CaTlSCl (space group R3m) was studied in r2SCAN+rVV10, where its volume per atom equals 27.5 Å³/atom. SrAuO2 (space group C2/m) was studied in MACE-MPA-0+D3(BJ) (machine-learned potential), where its volume per atom equals 15.8 Å³/atom.